r²SCAN+rVV10 predicts that monoclinic V(SH)S (space group #11) has a conduction-band effective mass of 4.10 m_0.

r²SCAN+rVV10 gives monoclinic C14H12B2F8N2O2 (space group #14) a main component V_zz of the EFG tensor at B of -0.068 ×10²¹ V/m², an asymmetry parameter of the electric field gradient at B of 0.85, a B quadrupolar coupling magnitude of 0.067 MHz, a maximum boron nuclear quadrupole resonance (NQR) frequency of 0.037 MHz, a main component V_zz of the EFG tensor at O of -18.7 ×10²¹ V/m² and an asymmetry parameter of the electric field gradient at O of 0.36.

r²SCAN gives tetragonal Mo5B2As (space group #140) a bare Drude plasma energy of 4.76 eV, a localized surface plasmon resonance quality factor −ε_1/ε_2 at 633 nm of 0.64, a solar absorptance of an opaque sample of 31 %, a daylight transmittance of a 10 nm film of 25 %, a bandwidth of hyperbolic dispersion of 0.00 eV and an average interband ε₂ between 800 and 2500 nm of 68.

r²SCAN+rVV10 shifted to the HSE06 gap gives AgPd3Cl8 (space group C2/m) a long-wavelength index of refraction of 2.40, a high-frequency dielectric constant of 5.77, a long-wavelength refractive-index anisotropy of 1.100, a birefringence Δn at 589 nm of 0.988, an optical absorption edge at 1 μm⁻¹ (direct transitions only) of 1.66 eV and a calculated absorption onset energy minus bandgap of 0.25 eV.

r²SCAN predicts that tetragonal FeNi (space group #129) has a local magnetic moment on Fe of 2.89 Bohr magnetons and a local magnetic moment on Ni of 0.71 Bohr magnetons. When Fe0.5Ni0.5 (alloy, Fm-3m) is measured, the ordered moment is 2.6 μB (for Fe, neutron diffraction and magnetometry) and the ordered moment is 0.78 μB (single crystal, for Ni, 300 K, disordered, neutron scattering).

r²SCAN predicts that tetragonal La3MgIn12 (space group #123) has a K_0 of 52 GPa.

r²SCAN shifted to the HSE06 gap predicts that RbCrUO6(NO3) (space group P21/c) has a long-wavelength index of refraction of 1.82, a high-frequency dielectric constant of 3.33, a refractive index n (λ = 589 nm) of 1.88, a long-wavelength refractive-index anisotropy of 0.030, a birefringence Δn at 589 nm of 0.047 and an Abbe number of 19.

r²SCAN predicts that tetragonal MnNiRhSn (space group #119) has an intraband plasma frequency of 6.05 eV, an rms Fermi velocity ⟨v_F²⟩^(1/2) of 7.53 ×10⁵ m/s, an interconnect figure of merit ρλ of 10.4 ×10⁻¹⁶ Ω m², an ω_p,min of 5.18 eV, a ħω_p (max) of 7.48 eV and a best-axis ρλ of 6.51 ×10⁻¹⁶ Ω m².

r²SCAN+rVV10 gives orthorhombic SrCaCuSe3 (space group #63) an E_f of -1.54 eV/atom.

r²SCAN+SOC gives tetragonal FrLiZnS2 (space group #119) an E_g (r2SCAN+SOC) of 2.84 eV.

r²SCAN+rVV10 gives trigonal Cs2RbSb2Br9 (space group #164) a cesium 5p occupation number per atom of 6.0, a mean energy of the filled cesium 5p states measured from the valence band edge of -7.78 eV, a rubidium 4p occupation number per atom of 6.0, a mean energy of the filled rubidium 4p states measured from the valence band edge of -10.74 eV, an antimony 5s occupation number per atom of 1.9 and a mean energy of the filled antimony 5s states measured from the valence band edge of -7.97 eV.

r²SCAN gives triclinic TaW (space group #2) a tantalum 5d occupation number per atom of 4.0, a centroid of the occupied Ta 5d PDOS (E_F = 0) of -2.07 eV, a tungsten 5d occupation number per atom of 5.0 and a centroid of the occupied W 5d PDOS (E_F = 0) of -2.34 eV.